Simulation summary

* La1 Pt1 Zn1 [Pnma], (210) face: PET-MAD MLIP molecular adsorption energy of CH4 (MLIP-relaxed structures) -0.42 eV
* LaCuGe [P63/mmc], (10-12) surface: PET-MAD MLIP molecular adsorption energy of CH4 (MLIP-relaxed structures) -0.46 eV, dissociative adsorption energy of CH4 with fragments on neighboring sites, relaxed and evaluated with a machine-learned potential -0.73 eV
* Ni1 Sn1 Y1 [Pnma], (101) face: PET-MAD MLIP molecular adsorption energy of CH4 (MLIP-relaxed structures) -0.34 eV, dissociative adsorption energy of CH4 with fragments on neighboring sites, relaxed and evaluated with a machine-learned potential -0.51 eV
* La1 Rh1 Zn1 [Pnma], (101) face: PET-MAD MLIP molecular adsorption energy of CH4 (MLIP-relaxed structures) -0.27 eV, dissociative adsorption energy of CH4 with fragments on neighboring sites, relaxed and evaluated with a machine-learned potential -0.41 eV
* As1 Ir1 Sc1 [P-62m], (11-21) face: PET-MAD MLIP molecular adsorption energy of CH4 (MLIP-relaxed structures) -0.32 eV, dissociative adsorption energy of CH4 with fragments on neighboring sites, relaxed and evaluated with a machine-learned potential -0.28 eV
* half-Heusler TbNiBi, (100) face: PET-MAD MLIP molecular adsorption energy of CH4 (MLIP-relaxed structures) -0.31 eV, dissociative adsorption energy of CH4 with fragments on neighboring sites, relaxed and evaluated with a machine-learned potential -0.67 eV
* Mg1 Pd2 [Pnma], (210) face: PET-MAD MLIP molecular adsorption energy of CH4 (MLIP-relaxed structures) -0.16 eV, dissociative adsorption energy of CH4 with fragments on neighboring sites, relaxed and evaluated with a machine-learned potential 0.21 eV